Computed values

Q: What does PBEsol give for tetragonal ordered Ba₀.₅Sr₀.₅Au₂O₂ (I4̄m2) (remark: doubtful: the cell and its end members may not have kept one structure)?
A: The enthalpy of mixing ΔH_mix from the I41/amd end members BaAu₂O₂ and SrAu₂O₂ is 3.706 meV/atom.